| compound | space group | system | functional | surface energy γ [J/m^2] |
|---|---|---|---|---|
| PbCdSn2Te4 | C2/m | (010) surface, 11.1 Å film | PBEsol | 0.36 |